Computed values

reaction Ru(CO)(N2)(g) + e⁻ → Ru(CO)⁺(g) + N2(g) + 2e⁻ by CCSD(T)//ωB97X-D3(BJ) (remark: not checked against measurements) → thermochemical threshold energy at 0 K 8.33 eV
gas-phase dissociative ionization e⁻ + isoprene → CH3C(CH2)CHCH⁺ (rearranged) + H + 2 e⁻, parent molecule: 2-methyl-1,3-butadiene by PBE0-D3(BJ)//ωB97X-D3(BJ) → thermochemical threshold energy at 0 K 11.43 eV
gas-phase ion-pair formation e⁻ + AlHMeCl → AlHCl⁺ + CH3⁻ + e⁻ by PBE0-D3(BJ)//ωB97X-D3(BJ) (remark: not checked against measurements) → thermochemical threshold energy at 0 K 11.00 eV
polar dissociation of an isolated SnBrI2 molecule by electron impact to isomerized SnI2⁺ and Br⁻ by B2GP-PLYP-D3(BJ)//ωB97X-D3(BJ) (remark: not checked against measurements) → thermochemical threshold energy at 0 K 6.97 eV
gas-phase dissociative ionization e⁻ + ScCl2(OMe) → ScCl(OMe)⁺ + Cl + 2 e⁻ by PBE0-D3(BJ)//ωB97X-D3(BJ) (remark: not checked against measurements) → thermochemical threshold energy at 0 K 11.53 eV
the gas-phase dissociative ionization e⁻ + CH2OMe → CH3OCH + H⁺ + 2 e⁻, parent molecule: methoxymethyl radical by ωB97M-V//ωB97X-D3(BJ) (remark: not checked against measurements) → thermochemical threshold energy at 0 K 16.83 eV
Cl⁻ + Hf(SiH3)Cl2⁺ ion-pair channel of gas-phase Hf(SiH3)Cl3 under electron impact by ωB97M-V//ωB97X-D3(BJ) (remark: not checked against measurements) → thermochemical threshold energy at 0 K 9.17 eV
gas-phase EI fragmentation pathway ClCN + e⁻ → CN + Cl⁺ + 2e⁻, parent molecule: cyanogen chloride by ωB97M-V//ωB97X-D3(BJ) (remark: unsure, as CCSD(T) disagrees) → thermochemical threshold energy at 0 K 17.62 eV
the gas-phase ion-pair formation e⁻ + NiF(acac) → NiF⁺ + acac⁻ + e⁻, acac: acetylacetonato by B2GP-PLYP-D3(BJ)//ωB97X-D3(BJ) (remark: not checked against measurements) → thermochemical threshold energy at 0 K 10.82 eV
gas-phase ion-pair formation e⁻ + GaMe2(NEt2) → GaMe(NEt2)⁺ + CH3⁻ + e⁻ by ωB97M-V//ωB97X-D3(BJ) (remark: not checked against measurements) → thermochemical threshold energy at 0 K 8.88 eV
F atom elimination from SiF3(SH) upon gas-phase electron capture to leave the SiF2(SH)⁻ anion by r²SCAN-D4//ωB97X-D3(BJ) (remark: not checked against measurements) → thermochemical threshold energy at 0 K 4.57 eV
gas-phase dissociative ionization e⁻ + SnMe2Et → SnMeEt + CH3⁺ + 2 e⁻ by r²SCAN-D4//ωB97X-D3(BJ) (remark: not checked against measurements) → thermochemical threshold energy at 0 K 11.78 eV
Br atom elimination from TeO2Br upon gas-phase electron capture to leave the TeO2⁻ anion by r²SCAN-D4//ωB97X-D3(BJ) (remark: not checked against measurements) → thermochemical threshold energy at 0 K -1.19 eV
the gas-phase ion-pair formation e⁻ + MnBr3 → MnBr2⁺ + Br⁻ + e⁻ by r²SCAN-D4//ωB97X-D3(BJ) (remark: not checked against measurements) → thermochemical threshold energy at 0 K 8.47 eV
gas-phase dissociative electron attachment e⁻ + MgH(OEt) → MgH⁻ + OEt by PBE0-D3(BJ)//ωB97X-D3(BJ) (remark: not checked against measurements; a structure keeps a stray imaginary mode) → thermochemical threshold energy at 0 K 3.05 eV
the gas-phase dissociative ionization e⁻ + GaMe3(CO) → GaMe3⁺ + CO + 2 e⁻ by ωB97M-V//ωB97X-D3(BJ) (remark: not checked against measurements) → thermochemical threshold energy at 0 K 8.73 eV
F atom elimination from CFCl2Br upon gas-phase electron capture to leave the CCl2Br⁻ anion by B2GP-PLYP-D3(BJ)//ωB97X-D3(BJ) (remark: not checked against measurements) → thermochemical threshold energy at 0 K 2.31 eV
gas-phase dissociative ionization e⁻ + Si(OMe)2(OEt) → Si(OMe)2 + OEt⁺ (rearranged) + 2 e⁻ by PBE0-D3(BJ)//ωB97X-D3(BJ) (remark: not checked against measurements) → thermochemical threshold energy at 0 K 9.15 eV
gas-phase electron-impact dissociative ionization CrF + e⁻ → Cr⁺ + F + 2e⁻ by B2GP-PLYP-D3(BJ)//ωB97X-D3(BJ) (remark: not checked against measurements) → thermochemical threshold energy at 0 K 11.59 eV
the gas-phase ion-pair formation e⁻ + Si(OMe)3(OPh) → Si(OMe)2(OPh)⁺ + OCH3⁻ + e⁻ by PBE0-D3(BJ)//ωB97X-D3(BJ) (remark: not checked against measurements) → thermochemical threshold energy at 0 K 9.91 eV
gas-phase dissociative electron attachment e⁻ + NEtMe2 → CH2NMe2 + CH3⁻, parent molecule: ethyldimethylamine by PBE0-D3(BJ)//ωB97X-D3(BJ) (remark: not checked against measurements) → thermochemical threshold energy at 0 K 3.36 eV
gas-phase ion-pair formation e⁻ + FeCp(CO)2 → Fe(CO)2⁺ + Cp⁻ + e⁻ by B2GP-PLYP-D3(BJ)//ωB97X-D3(BJ) (remark: not checked against measurements; spin-contaminated) → thermochemical threshold energy at 0 K 8.99 eV
the gas-phase dissociative ionization e⁻ + CF3NO → CF3⁺ + NO + 2 e⁻, parent molecule: trifluoronitrosomethane by B2GP-PLYP-D3(BJ)//ωB97X-D3(BJ) (remark: this method's mean absolute error is over its lab check's limit) → thermochemical threshold energy at 0 K 10.58 eV
dissociative electron attachment to gas-phase NH2OH forming OH⁻ and NH2, parent molecule: hydroxylamine by CCSD(T)//ωB97X-D3(BJ) (remark: not checked against measurements) → thermochemical threshold energy at 0 K 0.84 eV
gas-phase dissociative ionization e⁻ + AsH(vinyl) → As(vinyl)⁺ + H + 2 e⁻ by r²SCAN-D4//ωB97X-D3(BJ) (remark: not checked against measurements) → thermochemical threshold energy at 0 K 11.29 eV
gas-phase ion-pair formation e⁻ + Mo(NtBu)2F2 → Mo(NtBu)F2⁻ + NtBu⁺ (rearranged) + e⁻ by ωB97M-V//ωB97X-D3(BJ) (remark: not checked against measurements) → thermochemical threshold energy at 0 K 9.05 eV
gas-phase dissociative electron attachment e⁻ + Te(OH)(OEt) → Te(OH) + OEt⁻ by ωB97M-V//ωB97X-D3(BJ) (remark: not checked against measurements) → thermochemical threshold energy at 0 K 0.73 eV
I⁻ + InF⁺ ion-pair channel of gas-phase InFI under electron impact by PBE0-D3(BJ)//ωB97X-D3(BJ) (remark: not checked against measurements) → thermochemical threshold energy at 0 K 7.80 eV
gas-phase dissociative ionization e⁻ + GaMe(NCO) → GaMe⁺ + NCO + 2 e⁻ by r²SCAN-D4//ωB97X-D3(BJ) (remark: not checked against measurements) → thermochemical threshold energy at 0 K 10.74 eV
the gas-phase dissociative electron attachment e⁻ + CF3CH=CHF → CF3⁻ + CHF=CH, parent molecule: (E)-1,3,3,3-tetrafluoropropene by B2GP-PLYP-D3(BJ)//ωB97X-D3(BJ) (remark: not checked against measurements) → thermochemical threshold energy at 0 K 3.05 eV
dissociative electron ionisation of an isolated NiOF molecule into NiF⁺, atomic oxygen and 2 outgoing electrons by r²SCAN-D4//ωB97X-D3(BJ) (remark: not checked against measurements) → thermochemical threshold energy at 0 K 13.78 eV
gas-phase dissociative ionization e⁻ + iPrNH2 → iPr⁺ + NH2 + 2 e⁻, parent molecule: isopropylamine by B2GP-PLYP-D3(BJ)//ωB97X-D3(BJ) (remark: this method's mean absolute error is over its lab check's limit) → thermochemical threshold energy at 0 K 10.83 eV